At the DFT-PBEsol level, the band of the Si-O stretch of OH bonded to Si (mixed with the bend of OH bonded to Si; motion of the slab's own bonds; the higher in wavenumber of 2 such; one mode per cell) at the reacting site before the step O-SiHCl2* + H2O → O-SiHCl(OH)* + HCl (earlier: SiHCl3 binds at O-H and loses Cl as HCl) on a-SiO2 with 4.1 surface OH sites per nm² (1.5 nm² cell) (remark: not checked against measurements; one small patch, and a learned potential made the glass; rough, from few k-points) shows an in-plane infrared intensity I_x + I_y per cell of 39 km/mol.